Calculated properties

Calculations on Ca2AsH (P4/nmm) with DFT-r2SCAN yield an effective mass of electrons of 0.58 mₑ.
With DFT (LDA), we obtain for CN (Pnnm) (at 16 GPa) (remark: doubtful: the k-points may have missed a band edge, or a crossing of bands) an effective mass of electrons of 1.06 mₑ.